First-principles data

r2SCAN+rVV10+SOC run on HfCu4Zn4 (space group I4/mmm), (100) surface, 16.8 Å film (remark: doubtful: it includes the strain energy of another functional's geometry) finished: surface formation energy = 1.90 J m⁻²
MACE-MPA-0 (machine-learned potential) run on Zr5AgIn4 (space group P4/mmm), (101) slab, 9.2 Å thin film finished: surface formation energy = 1.43 J m⁻²
PBEsol+D3(BJ) run on Ag2SnTe3 (space group Fdd2), (010) surface, 13.5 Å film (remark: doubtful: it includes the strain energy of another functional's geometry) finished: surface formation energy = 0.55 J m⁻²
HSE06 run on NbP2 (space group C2/m), (010) surface, 6.5 Å film (remark: doubtful: it includes the strain energy of another functional's geometry) finished: surface formation energy = 2.00 J m⁻²
MS2 run on BaTiSe3 (space group P3m1), (11-20) slab, 6.8 Å thin film (remark: doubtful: it includes the strain energy of another functional's geometry) finished: surface formation energy = -0.11 J m⁻²
PBEsol run on Fe5Ir4 (space group I4/mmm), (100) slab, 7.8 Å thin film finished: surface formation energy = 3.23 J m⁻²
HSE06 run on MgZn3S4 (space group Cm), (010) slab, 9.6 Å thin film finished: surface formation energy = 0.45 J m⁻²
r2SCAN run on MgB (space group R-3m), (11-20) slab, 7.8 Å thin film finished: surface formation energy = 1.67 J m⁻²